First-principles data

DFT (PBEsol) gives the (111) surface of Al (Fm-3m) (14.0 Å film) a surface formation energy of 0.97 J/m^2. Experimentally, Al (Fm-3m) has a mean surface energy of 1.14 J/m² (at 23-32% of melting temperature, possibly oxidized surface, void annealing).